Simulation summary

zinc blende Ge0.5Si0.5 (F-43m), temperature: 300 / GGA-PBEsol / largest principal value of the PBEsol BTE lattice thermal conductivity tensor at 300 K: 113.89 W m⁻¹ K⁻¹ / average κL at 300 K without isotope scattering (PBEsol, phonon BTE): 155.40 W m⁻¹ K⁻¹ / PBEsol-BTE ratio of four-phonon to total scattering for heat-transporting modes at T = 300 K: 16.0 % / Λ50 (PBEsol phonon BTE, 300 K): 892.1 nm / a-axis lattice thermal conductivity at 300 K (BTE, PBEsol): 113.89 W m⁻¹ K⁻¹ / lattice thermal conductivity along the b axis at 300 K from the Boltzmann transport equation with PBEsol: 113.89 W m⁻¹ K⁻¹
(110) Ti2PoO6 surface (C2/m) / r2SCAN meta-GGA (remark: perhaps lowered by a distortion) / specific surface energy: 0.7 J m⁻²
HfNbO3N (P21) / HSE06 hybrid DFT / static dielectric constant: 21
B21O24N5 (P312) / r2SCAN, quasi-harmonic to first order / r2SCAN-calculated average linear thermal expansivity at T = 300 K: -4.8 10⁻⁶/K / mean αL (r²SCAN, 300–1000 K): -3.5 10⁻⁶/K / average Grüneisen parameter at 300 K (r2SCAN): -0.32 / thermal pressure coefficient αK_T at 300 K calculated with r²SCAN: -0.24 MPa/K
ZrBr2 (zirconium dibromide) (R-3m), (0001)-oriented surface / r2SCAN+rVV10 / specific surface energy: 0.1 J m⁻²
Zr5BrCl3 (P3m1) / r2SCAN meta-GGA / heat of formation: -1.3 eV per atom
Ga4Tl2Te9 (P4/m), temperature: 600, bands: hse06, doping: 19 / Boltzmann transport with scattering in proportion to the density of states (r2SCAN's bands fitted to HSE06's, with spin-orbit coupling) / n-type Seebeck coefficient S (10¹⁹ cm⁻³, 600 K, DOS-proportional scattering): -206 uV/K / Seebeck coefficient α at nh = 10¹⁹ cm⁻³ and T = 600 K with relaxation time τ ∝ 1/DOS: 384 uV/K
SnSbSe3 (P21/m) / r2SCAN+rVV10 / magnetization M: 0.0 μB per atom